Simulation summary

r²SCAN+rVV10 run on Ge(100)-(2×1), with one SH and one H on each dimer, and every SH on the same side of the row, surface S atom (bonded to Ge, and to W of the adsorbate; 0.1 Å above the adsorbate-free surface's top heavy atom) beside the adsorbed product of the step S-H* + WF6 → S-WF5* + HF, coverage 0.78 per nm² (remark: the product may have lower forms) finished: bond length S-Ge = 2.29 Å, bond length S-W (to the adsorbate) = 2.28 Å